When a sheet of HfBiTe (two layers, turned 180°, Te over Bi) is calculated with r2SCAN+D3(BJ), the lattice parameter along the a axis is 3.745 Å, the average nearest-neighbour interatomic distance is 2.905 Å, the thickness between the outermost atoms is 11.95 Å and the center-to-center interlayer distance is 7.941 Å.
We ran HSE06 on As1 Mg2 P1 Sr1 in Cmme (superlattice period 2 + 2) (remark: doubtful) and found that its directionally averaged hole effective mass (harmonic mean) is 0.471 m_0.
We ran PET-MAD-S 1.6 (machine-learned potential) on Pb1 S3 Ti1 in Pm-3m and found that its formation enthalpy is -1.01 eV per atom.
We ran r2SCAN+rVV10 on Co1 Nb1 Ta1 Ti1 in F-43m and found that its calculated energy gap is 0.00 eV.
When L21 TaCo2Al is calculated with r²SCAN, the bulk elastic modulus is 214 GPa.
We ran PBEsol on Cd1 Sb2 Zn2 in P-3m1 and found that its calculated energy gap is 0.00 eV.
We ran MS2 on C2 Ge1 Sn1 V4 in P-6m2 (superlattice period 1 + 1) and found that its density of states N(E) averaged over approximately EF ± 0.4 eV is 0.680 states/eV per atom.
We ran vdW-DF2 on Co1 Ir1 Zr4 in I422 (remark: doubtful: it includes the strain energy of another functional's geometry) and found that its formation enthalpy is -0.44 eV per atom.
We ran PBEsol on ordered Ta0.5Nb0.5Co2 in F-43m (superlattice period 1 + 1) and found that its formation enthalpy is -0.23 eV per atom.
When B2 PdAl in Pm-3m is calculated with rev-vdW-DF2, the volume per atom is 14.4 Å^3/atom.
When Ni1 Rh1 Sb2 Sr1 in P4/nmm is calculated with TPSS, the density of states N(E) averaged over approximately EF ± 0.4 eV is 0.615 states/eV per atom.
We ran BLYP on CdZr3 in I4/mmm (remark: doubtful: it includes the strain energy of another functional's geometry) and found that its formation enthalpy is -0.04 eV per atom.
When Ag1 Au1 Li2 P4 in P1 (superlattice period 2 + 2) is calculated with CAM-B3LYP (remark: doubtful: the step to a band edge, which was taken from another method's bands, may not hold here), the calculated energy gap is 3.04 eV.
We ran MS0 on Fe1 Mn1 P2 Ta8 in P422 (superlattice period 1 + 1) (remark: doubtful: it includes the strain energy of another functional's geometry) and found that its formation enthalpy is -0.31 eV per atom.
We ran PET-OMAD-S (machine-learned potential) on NiAs-type barium oxide and found that its Hill-averaged shear modulus GH is 28.13 GPa, its isotropic Young's modulus in the Voigt–Reuss–Hill (VRH) scheme is 74.57 GPa, its C11 is 108.8 GPa, its C12 is 68.08 GPa, its C13 is 30.83 GPa and its C33 is 165.1 GPa. Measurements on BaO (Fm-3m) find a shear modulus of 36 GPa (298 K).
When Ga4Se4TeS in Pmm2 (2 + 2 superlattice) is calculated with AM05, the me* is 0.19 m_0.